Simulation summary

When a freestanding (001)-oriented monoclinic Hf0.5Zr0.5O2 (P21/c) thin film with a thickness of 6 cation layers (ordering: alternating Hf/Zr planes, surface substitution: O → NH, 2 per face per cell, cell area: 27 Å²) is calculated with PBEsol on r2SCAN+rVV10 geometries (remark: not checked against measurements; sensitive to the arrangement of H), the absolute value of the vacuum-level discontinuity across the film is 0.40 eV.